Computed values

| compound | symmetry | case | theory | directionally averaged tensile surface stress [N/m] |
|---|---|---|---|---|
| Ti2MoC2 (101) surface | C2/m | outermost layer Ti2MoC2, subsurface Ti2MoC2 | DFT (r2SCAN) | 5.2 |
| Li3In2 | R-3m | (10-11) surface, ending in Li over In, Li and In | DFT (r2SCAN) | 1.1 |
| TbCo2B2 | I4/mmm | (101) surface, ending in B over Co | DFT (r2SCAN) | 1.1 |
| breithauptite (NiSb) | P63/mmc | (10-11) surface plane, outermost layer a half-occupied layer of Ni, subsurface Sb | DFT (r2SCAN) | 0.5 |
| TaW2Mo (011) surface | Immm | outermost layer a half-occupied layer of Mo, subsurface W | DFT (r2SCAN) | 2.9 |
| Co23B6 | Fm-3m | (100) surface, ending in half a plane of Co over B | DFT (r2SCAN) | 1.0 |
| K6CdO4 (10-10) surface | P63mc | outermost layer K, subsurface 2 K | DFT (r2SCAN) | 0.2 |
| Ti2Co3Ga (10-10) surface | P-3m1 | outermost layer TiCo2Ga, subsurface Ti2Co2 | DFT (r2SCAN) | 1.9 |